DFT results

r2SCAN+rVV10 run on BaF2(111), ligand transfer F* + AlCl(CH3)2 → CH3* + AlFCl(CH3), which hands CH3 to a top Ba atom (originally bonded to 7 F), 1.48 nm² cell finished: qTS(F) of the reacting atom (Bader) = -0.90 e, qTS(Al) of the reacting atom (Bader) = 2.44 e, qTS(C) of the reacting atom (Bader) = -0.46 e